Computed values

rev-vdW-DF2 run on a-InGaZnO4 with 6.9 surface OH sites per nm², band of the Si-O stretch of O bonded to Ga and Si (mixed with the Ga-O stretch of O bonded to Ga and Si; 2 modes per cell) at the reacting site after the step O-H* + O-SiMe2(NMe2)* → (O)2SiMe2* + HNMe2 (earlier: SiMe2(NMe2)2 binds at O-H and loses NMe2 as HNMe2), A_cell = 1.2 nm² (remark: one small patch, and a learned potential made the glass; the product may have lower forms) finished: average bond length for the stretching mode = 1.654 angstrom
B3LYP-D4/C-PCM run on intermediate in the aqueous oxidation of the Si-Si bond of SiH-Si under the dimer of a nine-atom cage cut from Si(100) and capped with H (a cluster model of silicon) by peracetic acid, 3 further explicit waters, etchant at 1 mol/L, multistep oxidation; at this point: with the bond whole finished: silicon–silicon separation along the bond to the leaving group = 2.371 angstrom